Computed values

- CdScAsSe (R3m, #160), on the lattice of CdYAsSe: r2SCAN meta-GGA mean nearest-neighbour (NN) spacing 2.678 Å, mean Sc-site bond distance (CN = 4) 2.698 Å
- InGaAlN3 (P3m1, #156): DFT (PBEsol) effective mass of electrons 0.13 m_e